Ti2N (P42/mnm), Co migration by the vacancy mechanism, on Ti's site, paired with a vacancy of Ti; optB86b-vdW on r2SCAN geometries; μ(Co) at the transition state: 0.0 μ_B